According to HISS, the (100) facet of magnesium cadmium zinc selenide Mg₂CdZn₂Se₅ (space group I-4m2, no. 119) (film 8.2 angstroms in thickness) has an electron affinity of 3.5 eV.

At the HISS level, CsBr2F (space group P4/mmm) shows a computed Eg of 4.0 eV.

According to BEEF-vdW, a neutral Ti-on-Pt antisite in TiPt2S2Se4 (space group P-3m1) (36-atom cell, from the pure elements) (remark: doubtful: it relaxed to a cell whose proportions differ from the given one's by over 8%) has an E_f of -1.7 eV.

At the SevenNet-l3i5 (machine-learned potential) level, MgCoGa2 (space group P21/c) shows a cell volume per atom of 15 Å³ per atom.

According to HSE06, the point defect Hᵢ⁰ in AcOPZn (space group R-3m, no. 166) (32-atom supercell, elemental reference states) (remark: doubtful: it includes the strain energy of another functional's geometry) has an E_f of 1.9 eV.

According to HSE06, the point defect V_Ga⁰ in intermetallic LaScGa₂ (space group Fm-3m, no. 225) (32-atom supercell, elemental reference states) (remark: doubtful: it includes the strain energy of another functional's geometry) has an E_f of 1.3 eV.

At the r2SCAN+SOC level, the (0001) surface of Pd3AuBi2Sb6 (space group R-3) (3.7 Å film) (remark: doubtful: it includes the strain energy of another functional's geometry) shows a γ_surf of 0.5 J m⁻².

At the PBEsol level, intermetallic ZrSc₂Sn (space group P4/mmm, no. 123) shows a N(E) within ~0.4 eV of EF of 1.297 states/eV per atom, a VRH shear modulus G of 39.59 GPa, an E_VRH of 102.5 GPa, a ΔH_mix relative to Sc₃Sn (Pm-3m) and Zr₃Sn (Pm-3m) of 7.234 meV atom⁻¹, a ν (Hill average) of 0.295 and a speed of sound (longitudinal, polycrystalline) of 4.861 km/s.

At the HSE12 level, the point defect Nᵢ⁰ in intermetallic CoAl₂ (space group P4/mmm, no. 123) (24-atom supercell) shows a N(E) within ~0.4 eV of EF of 0.195 states/eV per atom.

According to PBEsol, the (110) surface of RbSnCl2I (space group P-1) (13.8 Å film) has a γ_surf of 0.1 J m⁻².

At the r2SCAN+SOC level, the cesium thallium copper chloride CsTlCu₂Cl₄ (space group I222, no. 23) (remark: doubtful: it includes the strain energy of another functional's geometry) shows a formation energy of -1.1 eV per atom.

At the r²SCAN level, a (101) film of MgZr2Au3 (about 12 Å thick ({301} on the underlying tetragonal axes), with Ag for the outermost Au) shows a work function of 3.8 eV.

According to PBEsol, the point defect Ti_Nb in strontium aluminum niobium oxide SrAlNbO₅ (space group C2/c, no. 15) (sublattice concentration 1/4) has a total spin moment per cell of 0.990 μB and a highest spin moment of any atom of 0.141 μB.

According to PBEsol, MgRu2Ge2 (space group P4/mbm) has a N(E) within ~0.4 eV of EF of 0.377 states/eV per atom.

At the r²SCAN level, the point defect Al_Ga in intermetallic Mg₃Ga (space group Pmmn, no. 59) (sublattice concentration 1/8) shows a lattice parameter a of 4.837 Å, a lattice parameter b of 6.080 Å, a c-axis lattice parameter of 5.491 Å, an avg. dopant–NN distance (12 neighbors) of 3.051 Å and a relative variation of the volume per atom of 0.331 %.

At the MACE-MPA-0 (machine-learned potential) level, AlCNb₂ MAX phase shows a cell volume per atom of 15 Å³ per atom.